Simulation summary

PBE0-D3(BJ)//ωB97X-D3(BJ) gives the ligand-exchange reaction SiH(CH3)2(N(CH3)2) + BH3 → SiH2(CH3)(N(CH3)2) + BH2CH3 in the gas phase (remark: not checked against measurements) an enthalpy change of the reaction at 298 K of -11.7 kJ mol⁻¹. TASK on r2SCAN geometries predicts that heavily doped GaP (F-43m) with 1.56% substitution of Ga by C ([C] = 3.9×10²⁰ cm⁻³) (periodic dopants in the neutral charge state, lattice vectors of the r2SCAN-relaxed undoped host, spin-orbit effects omitted) (remark: not checked against measurements) has an energy separation of the L valley from the lowest conduction band minimum in the undoped crystal of 0.232 eV, a doping-induced shift of the L valley relative to the conduction band edge of 0.088 eV and an undoped-host Γ-valley offset EΓ − Ec of 0.797 eV.